We ran ωB97M-V/SMD//B3LYP-D4 on the aqueous Ga(OH)₂(H₂O)-PH₂ + H₃PO₄ reaction (Ga–P cleavage, GaP cluster model) (1 extra explicit water, etchant concentration 1 mol dm⁻³, route on which the metal binds the new group first) (remark: this method missed its lab check; includes the metal's uptake of water; the metal may hold too few waters) and found that its Gibbs free energy of the reactant complex relative to the separated reactants at 25 °C is -28.6 kJ mol⁻¹, its free energy of the Ga–O bond-forming transition state TS1 relative to the isolated reactants at 25 °C is 2.8 kJ mol⁻¹, its free-energy difference at 25 °C (first intermediate, with the bond intact and a non-water entering group attached to the metal, minus separated reactants) is -39.0 kJ mol⁻¹, its Gibbs energy ΔG at 25 °C of transition state 2 (2 hydrogen transfers) referenced to infinitely separated reactants is 24.5 kJ mol⁻¹, its Gibbs free energy of the second intermediate (bond intact, new non-water ligand on the metal) relative to the separated reactants at 25 °C is -23.6 kJ mol⁻¹ and its ΔGPC relative to isolated reactants (T = 25 °C) is -41.7 kJ mol⁻¹.
When RuSi [Pm-3m] (under a constant hydrostatic tension of 2 GPa, in tension along [100], other stresses relaxed, stress and strain counted from the hydrostatic state) is calculated with r²SCAN (remark: past the first instability in r2SCAN), the spacing of the Ru-Ru neighbours stretched most by the load at 8.8% strain in tension is 3.176 Å, the spacing of the Ru-Ru neighbours stretched most by the load at 10% strain in tension is 3.212 Å, the spacing of the Ru-Ru neighbours stretched most by the load at 10.9% strain in tension is 3.239 Å, the spacing of the Ru-Ru neighbours stretched most by the load at 12.5% strain in tension is 3.285 Å and the spacing of the Ru-Ru neighbours stretched most by the load at 15% strain in tension is 3.358 Å.
When SiH₃CH₃ on Si-terminated IrSi(011) (cell axes b < a < c) pre-covered with 8.9 Cl/nm² (surface cell area 1.57 nm²) is calculated with r²SCAN+rVV10//rev-vdW-DF2 (remark: the same calculation in rev-vdW-DF2 missed its lab check on clean surfaces; it may split as it lands), the change in E_ads with respect to the pristine surface (positive = less strongly bound) is 0.23 eV.
We ran r²SCAN on a Zn atom (bonded to 4 O; 2.80 Å from the defect) at an O vacancy holding two H (charge 0; as two H on metals; the missing O was bonded to 2 In and 2 Zn; nearest metals Zn at 2.1 Å, Zn at 2.1 Å, In at 2.2 Å, In at 2.8 Å and Zn at 3.2 Å) in amorphous oxide of In and Zn in the atomic ratio 1:5 (remark: such values missed their lab check; a learned potential made the glass) and found that its ⁶⁷Zn NMR quadrupolar coupling parameter C_Q is 22.2 MHz and its asymmetry parameter of the nuclear quadrupole interaction is 0.28.
When a C atom (bonded to 3 H and C; one of 4 alike) of intact adsorbed SiH3(NiPr2) on bare cubic TaN(100), distorted (coverage 0.65 per nm²) is calculated with RPBE ΔSCF on r²SCAN+rVV10 geometries (remark: its lab check passed, but had no case like this; the thin slab distorts; the surface is metastable, as it has a lower form; the slab is probably too thin, so it may be 0.4 eV off; at best metastable, as a reacted form is lower; the hole is probably overscreened in this small cell), the C 1s binding energy (referenced to the Fermi level, calibrated to one measured line) is 285.64 eV.
We ran ωB97X-D3(BJ) on the gas-phase silylation reaction SnCl₂ + SiH₂Cl₂ → Sn(SiHCl₂)Cl + HCl and found that its entropy change from separated reactants to the transition state on the singlet potential energy surface at 298 K and 1 bar is -156.6 J/(mol K) and its zero-point vibrational energy contribution to the enthalpy of activation from separated reactants along the singlet path is -7.2 kJ mol⁻¹.
We ran optB86b-vdW on a bilayer of MoSiGeN4 (N-Si-N-Mo-N-Ge-N from the bottom) on MoSi2N4 in AbBcBbA BaAcAaB stacking (stacking order: bottom → top, anions: uppercase, in-plane lattices: strained to match) (remark: not checked against measurements) and found that its valence band edge referenced to the upper vacuum level is -5.974 eV and its conduction band edge Ec relative to the vacuum level on the upper side is -4.468 eV.
When amorphous La₂Si₂O₇ with one added Ga atom (charge state 0, averaged over the lowest-energy site in each cell) is calculated with PBEsol on r²SCAN geometries (remark: not checked against measurements; a learned potential made the glass), the insertion energy relative to bulk Ga is 1.87 eV and the E_sol vs. isolated Ga atom is -1.19 eV.